r²SCAN+rVV10 predicts that monoclinic Sn4PSe3 (P2/c) has a resistivity times mean free path along worst axis of 23.8 ×10⁻¹⁶ Ω m².